Simulation summary

Calculations on IrPdSi₂ in Pmn2₁, no. 31 with PET-OMat-S (machine-learned potential) yield a formation enthalpy of -0.6 eV atom⁻¹.
Calculations on Fe2Co2Ni in C2/m with PET-OMat-S (machine-learned potential) yield a formation enthalpy of 0.0 eV atom⁻¹.
Calculations on W₄CrMoN₆ in P1, no. 1 with PET-OMat-S (machine-learned potential) yield a formation enthalpy of -0.3 eV atom⁻¹.
Calculations on WMoTe4 in Pmma with rev-vdW-DF2 yield a formation enthalpy of -0.2 eV atom⁻¹.
Calculations on a sheet of AlGaTeSe with r2SCAN (remark: doubtful: it includes the strain energy of another functional's geometry) yield a formation enthalpy of -0.6 eV atom⁻¹.
With PET-OMat-S (machine-learned potential), we obtain for NiPt₃Ge₂Si₂ in Pm, no. 6 a formation enthalpy of -0.5 eV atom⁻¹.
Calculations on WHfS₄ in Pmma, no. 51 with LDA yield a formation enthalpy of -1.2 eV atom⁻¹.
Experiment gives ZrTiO4 (Pbcn) a formation enthalpy of -2024.1 kJ/mol (298 K). Calculations on ordered Zr₀.₅Ti₀.₅O₂ in Pmmm, no. 47 with LDA (remark: doubtful: it includes the strain energy of another functional's geometry) yield a formation enthalpy of -3.5 eV atom⁻¹.
Calculations on Fe2S3 in R-3c with PBE yield a formation enthalpy of -0.4 eV atom⁻¹.
Calculations on Cd₉ZnHg₂S₁₂ in Cm, no. 8 with PBEsol yield a formation enthalpy of -0.6 eV atom⁻¹.
Calculations on TaPbSe₂ in P6̄m2, no. 187 with PBE yield a formation enthalpy of -0.7 eV atom⁻¹.
Measurements on Li2O (Fm-3m) find a formation enthalpy of -142.6 kcal/mol (anti-fluorite, 298 K). Calculations on Li₂O in Fm3̄m, no. 225 with PW91 (remark: doubtful: it includes the strain energy of another functional's geometry) yield a formation enthalpy of -1.9 eV atom⁻¹.
With PW91, we obtain for LaBi₃Sc₂Al₂O₁₂ in P4̄, no. 81 (remark: doubtful: it includes the strain energy of another functional's geometry) a formation enthalpy of -2.5 eV atom⁻¹.
Calculations on L11 PtCu in R3̄m, no. 166 with PET-MAD-S 1.6 (machine-learned potential) yield a formation enthalpy of -0.2 eV atom⁻¹.
With rVV10, we obtain for a sheet of NiO8ICl in R3 (1 layer) a formation enthalpy of -0.1 eV atom⁻¹.
Calculations on Y₂AlSnSi₂ in C2/m, no. 12 with PBEsol yield a formation enthalpy of -0.6 eV atom⁻¹.
Calculations on ZrMo₂O₈ in P3̄m1, no. 164 with r2SCAN+D3(BJ) yield a formation enthalpy of -2.6 eV atom⁻¹.
With PBE, we obtain for ordered PtGe₀.₅Si₀.₅ in Pm, no. 6 (remark: doubtful: it includes the strain energy of another functional's geometry) a formation enthalpy of -0.6 eV atom⁻¹.
With WC, we obtain for CrCS in Pmn21 (remark: doubtful: it includes the strain energy of another functional's geometry) a formation enthalpy of 0.2 eV atom⁻¹.
With WC, we obtain for MgCdSi2As4 in I-4 a formation enthalpy of -0.2 eV atom⁻¹.
Calculations on In₂Ga₃AlAs₅P in Cm, no. 8 with PBEsol yield a formation enthalpy of -0.3 eV atom⁻¹.
Calculations on double perovskite Ba₂YNbO₆ with MACE-MPA-0 (machine-learned potential) yield a formation enthalpy of -3.2 eV atom⁻¹.
Calculations on Sr₄Sc₂TaNbO₁₂ in I4/mmm, no. 139 with MACE-MPA-0 (machine-learned potential) yield a formation enthalpy of -3.2 eV atom⁻¹.
Calculations on Ti₃Pb in P6₃/mmc, no. 194 with PBEsol yield a formation enthalpy of -0.1 eV atom⁻¹.